Computed values

- amorphous Ga-Zn-O with Ga:Zn = 1:1, O atom (bonded to 2 Ga and 1 Zn; 3.08 Å from the defect) at an O vacancy (charge 0; the missing O was bonded to 2 Ga and 1 Zn; nearest metals Ga at 1.5 Å, Ga at 1.7 Å, Zn at 2.5 Å, Ga at 3.5 Å and Ga at 3.8 Å): HSE06 on r2SCAN geometries (remark: such values missed their lab check; a learned potential made the glass) quadrupole coupling C_Q of ¹⁷O 5.00 MHz
- amorphous In-Ga-O with In:Ga = 1:2, O atom (bonded to 1 In and 2 Ga at 1.87 to 2.22 Å), non-defective cell, melt-quench realization 3: HSE06 on r2SCAN geometries (remark: such values missed their lab check; a learned potential made the glass) quadrupole coupling C_Q of ¹⁷O 4.33 MHz
- amorphous In-Ga-O with In:Ga = 1:1, O atom (bonded to 2 In and 1 Ga; 2.61 Å from the defect) at an O vacancy (charge 0; the missing O was bonded to 1 In and 2 Ga; nearest metals Ga at 1.5 Å, In at 1.6 Å, Ga at 2.6 Å, Ga at 3.3 Å and In at 3.4 Å): DFT (r2SCAN) (remark: such values missed their lab check; a learned potential made the glass) quadrupole coupling C_Q of ¹⁷O 4.54 MHz, field-gradient asymmetry η 0.60
- amorphous oxide with a metal composition of In:Ga:Zn = 2:1:3, O atom (bonded to 1 In, 1 Ga and 2 Zn; 2.88 Å from the defect) at an O vacancy holding one H (charge +1; as H on metal; the missing O was bonded to 2 In and 1 Ga; nearest metals In at 2.1 Å, In at 2.3 Å, Ga at 2.7 Å, Zn at 3.0 Å and Ga at 3.2 Å): LAK on r2SCAN geometries (remark: such values missed their lab check; a learned potential made the glass; includes a lasting rearrangement of the glass; the sign means little, as η is near 1) quadrupole coupling C_Q of ¹⁷O -3.06 MHz
- glassy Ga2O3, O atom (of a hydroxyl; neighbours Ga at 1.87 Å (which has 4 O), Ga at 1.98 Å (5 O); H at 0.967 Å; 0.97 Å from the defect) at interstitial H (charge +1; as a hydroxyl; nearest metals Ga at 2.4 Å, Ga at 2.4 Å, Ga at 2.8 Å, Ga at 3.0 Å and Ga at 3.3 Å): HSE06 on r2SCAN geometries (remark: such values missed their lab check; a learned potential made the glass) quadrupole coupling C_Q of ¹⁷O 7.45 MHz, field-gradient asymmetry η 0.71
- amorphous oxide with a metal composition of In:Ga:Zn = 1:4:1, O atom (bonded to 1 In and 2 Ga; 3.56 Å from the defect) at interstitial H (charge -1; as a hydroxyl; nearest metals Ga at 2.5 Å, Ga at 2.7 Å, In at 2.7 Å, In at 2.7 Å and Zn at 2.8 Å): DFT (r2SCAN) (remark: such values missed their lab check; a learned potential made the glass; metals trap two of the electrons, and in HSE06 such forms are almost never as stable as charge +1; includes a lasting rearrangement of the glass) quadrupole coupling C_Q of ¹⁷O 4.37 MHz, field-gradient asymmetry η 0.49
- amorphous oxide with a metal composition of In:Ga:Zn = 1:1:2, O atom (bonded to 1 In and 2 Ga; 3.69 Å from the defect) at an O vacancy with one H 4.8 Å away (charge -1; as H on metal; the missing O was bonded to 1 In and 2 Zn; the metals nearest to the vacant site are In at 1.4 Å, Zn at 2.0 Å, Zn at 2.5 Å, Zn at 3.1 Å and Zn at 3.3 Å): HSE06 on r2SCAN geometries (remark: such values missed their lab check; a learned potential made the glass; metals trap two of the electrons, and in HSE06 such forms are almost never as stable as charge +1) quadrupole coupling C_Q of ¹⁷O 5.06 MHz
- amorphous Ga-Zn-O with Ga:Zn = 2:1, O atom (bonded to 3 Ga; to 2 Ga and 1 Zn without the defect; 2.02 Å from the defect) at an O vacancy holding one H (charge +1; as H on metal; the missing O was bonded to 2 Ga and 1 Zn; nearest metals Ga at 1.6 Å, Zn at 1.9 Å, Ga at 2.1 Å, Zn at 3.4 Å and Zn at 3.7 Å): HSE06 on r2SCAN geometries (remark: such values missed their lab check; a learned potential made the glass) quadrupole coupling C_Q of ¹⁷O 5.49 MHz
- amorphous In-Zn-O with In:Zn = 2:1, O atom (bonded to 3 In; 3.76 Å from the defect) at an O vacancy holding one H (charge +1; as H on metal; the missing O was bonded to 3 In; nearest metals In at 2.0 Å, In at 2.3 Å, In at 2.4 Å, In at 3.1 Å and In at 3.2 Å): DFT (r2SCAN) (remark: such values missed their lab check; a learned potential made the glass; the structure isn't a minimum in HSE06) quadrupole coupling C_Q of ¹⁷O 5.80 MHz, field-gradient asymmetry η 0.35
- amorphous In-Zn-O with In:Zn = 1:2, O atom (bonded to 2 In and 2 Zn; 2.46 Å from the defect) at an O vacancy (charge +2; the missing O was bonded to 2 In and 2 Zn; nearest metals Zn at 1.7 Å, In at 2.2 Å, In at 2.3 Å, Zn at 2.9 Å and Zn at 3.2 Å): DFT (r2SCAN) (remark: such values missed their lab check; a learned potential made the glass) quadrupole coupling C_Q of ¹⁷O 2.85 MHz, field-gradient asymmetry η 0.58
- amorphous oxide with a metal composition of In:Ga:Zn = 1:3:6, O atom (bonded to 4 Zn; 3.92 Å from the defect) at interstitial H (charge +1; as a hydroxyl; nearest metals Ga at 2.2 Å, Zn at 2.3 Å, Zn at 2.3 Å, Zn at 2.7 Å and Zn at 2.8 Å): LAK on r2SCAN geometries (remark: such values missed their lab check; a learned potential made the glass; includes a lasting rearrangement of the glass) quadrupole coupling C_Q of ¹⁷O -2.88 MHz
- amorphous In-Zn oxide (In:Zn = 1:1), O atom (bonded to 4 In; 3.60 Å from the defect) at interstitial H (charge -1; as a hydroxyl; nearest metals In at 2.6 Å, In at 2.7 Å, In at 3.2 Å, In at 3.2 Å and In at 3.4 Å): HSE06 on r2SCAN geometries (remark: such values missed their lab check; a learned potential made the glass; it may ionize in a larger cell; metals trap two of the electrons, and in HSE06 such forms are almost never as stable as charge +1) quadrupole coupling C_Q of ¹⁷O 3.67 MHz
- amorphous In-Ga-O with In:Ga = 1:5, O atom (bonded to 4 Ga; 3.01 Å from the defect) at interstitial H (charge +1; as a hydroxyl; nearest metals Ga at 2.4 Å, Ga at 2.5 Å, Ga at 2.9 Å, In at 3.0 Å and Ga at 3.1 Å): HSE06 on r2SCAN geometries (remark: such values missed their lab check; a learned potential made the glass; includes a lasting rearrangement of the glass; the sign means little, as η is near 1) quadrupole coupling C_Q of ¹⁷O -2.98 MHz
- amorphous In-Zn-O with In:Zn = 5:1, O atom (bonded to 3 In; to 4 In without the defect; 2.59 Å from the defect) at an O vacancy (charge +2; the missing O was bonded to 2 In and 1 Zn; nearest metals Zn at 2.1 Å, In at 2.5 Å, In at 2.5 Å, Zn at 2.6 Å and In at 3.4 Å): LAK on r2SCAN geometries (remark: such values missed their lab check; a learned potential made the glass) quadrupole coupling C_Q of ¹⁷O 4.80 MHz
- amorphous Ga-Zn-O with Ga:Zn = 5:1, O atom (bonded to 2 Ga and 2 Zn at 1.90 to 2.11 Å), non-defective cell, melt-quench realization 8: DFT (r2SCAN) (remark: such values missed their lab check; a learned potential made the glass) quadrupole coupling C_Q of ¹⁷O 2.52 MHz, field-gradient asymmetry η 0.61
- amorphous oxide with a metal composition of In:Ga:Zn = 3:2:1, O atom (bonded to 2 In and 1 Ga; 3.17 Å from the defect) at an O vacancy (charge +2; the missing O was bonded to 1 In and 2 Ga; nearest metals In at 2.2 Å, Ga at 2.4 Å, Ga at 3.2 Å, In at 3.7 Å and Ga at 3.8 Å): LAK on r2SCAN geometries (remark: such values missed their lab check; a learned potential made the glass) quadrupole coupling C_Q of ¹⁷O 4.41 MHz
- amorphous In-Ga-Zn oxide (In:Ga:Zn = 5:1:6), O atom (of a hydroxyl; neighbours Zn at 1.94 Å (which has 4 O), Zn at 1.95 Å (3 O); H at 0.976 Å; 0.98 Å from the defect) at interstitial H (charge -1; as a hydroxyl; nearest metals Zn at 2.5 Å, Zn at 2.6 Å, Ga at 2.6 Å, Zn at 2.7 Å and Zn at 3.0 Å): HSE06 on r2SCAN geometries (remark: such values missed their lab check; a learned potential made the glass; it may ionize in a larger cell; metals trap two of the electrons, and in HSE06 such forms are almost never as stable as charge +1; includes a lasting rearrangement of the glass) quadrupole coupling C_Q of ¹⁷O -5.66 MHz, field-gradient asymmetry η 0.71
- amorphous In-Ga-O with In:Ga = 2:1, O atom (bonded to 3 In and 2 Ga at 2.06 to 2.54 Å), non-defective cell, melt-quench realization 3: HSE06 on r2SCAN geometries (remark: such values missed their lab check; a learned potential made the glass) quadrupole coupling C_Q of ¹⁷O -2.56 MHz
- amorphous In-Zn-O with In:Zn = 1:3, O atom (bonded to 2 In and 2 Zn; 3.85 Å from the defect) at interstitial H (charge +1; as a hydroxyl; nearest metals Zn at 2.2 Å, Zn at 2.5 Å, In at 2.7 Å, In at 2.8 Å and Zn at 2.8 Å): HSE06 on r2SCAN geometries (remark: such values missed their lab check; a learned potential made the glass) quadrupole coupling C_Q of ¹⁷O -2.22 MHz
- amorphous oxide with a metal composition of In:Ga:Zn = 2:3:1, O atom (bonded to 2 In, 1 Ga and 1 Zn; to 2 In and 2 Ga without the defect; 1.62 Å from the defect) at an O vacancy (charge +2; the missing O was bonded to 1 In, 2 Ga and 1 Zn; nearest metals In at 2.0 Å, Ga at 2.0 Å, Zn at 2.2 Å, Ga at 2.4 Å and Ga at 3.4 Å): HSE06 on r2SCAN geometries (remark: such values missed their lab check; a learned potential made the glass; includes a lasting rearrangement of the glass) quadrupole coupling C_Q of ¹⁷O 4.51 MHz
- amorphous oxide with a metal composition of In:Ga:Zn = 5:1:3, O atom (bonded to 3 In and 1 Zn; 2.60 Å from the defect) at an O vacancy with one H 3.7 Å away (charge +1; as H on metal; the missing O was bonded to 3 In and 1 Zn; the metals nearest to the vacant site are Zn at 1.6 Å, In at 2.1 Å, In at 2.6 Å, Zn at 3.0 Å and In at 3.0 Å): LAK on r2SCAN geometries (remark: such values missed their lab check; a learned potential made the glass) quadrupole coupling C_Q of ¹⁷O 2.24 MHz
- low-density a-InGaZnO4 model with ρ = 4.75 g·cm⁻³, O atom (neighbours Ga at 1.86 Å (which has 4 O), Ga at 1.87 Å (4 O), In at 2.17 Å (5 O); 2.55 Å from the defect) at an O vacancy (charge +2; the missing O was bonded to 3 In and 1 Ga; nearest metals In at 2.0 Å, In at 2.2 Å, Ga at 2.4 Å, In at 2.8 Å and Zn at 3.6 Å): HSE06 on r2SCAN geometries (remark: such values missed their lab check; a learned potential made the glass; includes a lasting rearrangement of the glass) quadrupole coupling C_Q of ¹⁷O 2.83 MHz, field-gradient asymmetry η 0.25
- amorphous oxide with a metal composition of In:Ga:Zn = 10:1:1, O atom (bonded to 3 In and 1 Zn; 3.69 Å from the defect) at an O vacancy with one H 3.6 Å away (charge -1; as H on metal; the missing O was bonded to 3 In and 1 Zn; the metals nearest to the vacant site are In at 1.7 Å, In at 2.0 Å, In at 2.3 Å, In at 3.5 Å and In at 3.9 Å): LAK on r2SCAN geometries (remark: such values missed their lab check; a learned potential made the glass; it may ionize in a larger cell; metals trap two of the electrons, and in HSE06 such forms are almost never as stable as charge +1) quadrupole coupling C_Q of ¹⁷O 1.38 MHz
- amorphous oxide with a metal composition of In:Ga:Zn = 3:1:2, O atom (bonded to 3 In and 1 Zn; 1.93 Å from the defect) at interstitial H (charge -1; as a hydroxyl; nearest metals In at 2.5 Å, In at 2.6 Å, Zn at 2.6 Å, Zn at 2.7 Å and Zn at 2.7 Å): HSE06 on r2SCAN geometries (remark: such values missed their lab check; a learned potential made the glass; metals trap two of the electrons, and in HSE06 such forms are almost never as stable as charge +1; includes a lasting rearrangement of the glass) quadrupole coupling C_Q of ¹⁷O -2.32 MHz